Cd2Zn4S3Se3 in #156, -0.5% (10-10) biaxial strain; r2SCAN; lowest optical phonon at the zone centre (negative if imaginary): 27.08 cm⁻¹
Pb2Sn2S3Te in #38; r²SCAN+rVV10 (remark: without LO-TO splitting); highest zone-center phonon frequency: 269 cm⁻¹